First-principles data

Hf10Ta6C15 in Im-3m | PBEsol | theoretical band gap Eg 0.00 eV
Al2GeO4F2 in P42/mnm | r2SCAN | theoretical band gap Eg 4.85 eV